{"compound": "AlAu3O6 (aluminum gold oxide)", "space_group": "C2/m", "method": "r2SCAN meta-GGA", "average volume per atom [Å³/atom]": 12}
{"compound": "Ti3NbRu2 intermetallic", "space_group": "P4/mmm", "method": "DFT-LDA", "average volume per atom [Å³/atom]": 15}
{"compound": "Pb9SnBi2 intermetallic", "space_group": "P4/mmm", "method": "PET-OMat-S (machine-learned potential)", "average volume per atom [Å³/atom]": 32}
{"compound": "Cd8GaSi (cadmium gallium silicide)", "space_group": "P1", "method": "HSE06 hybrid DFT", "average volume per atom [Å³/atom]": 22}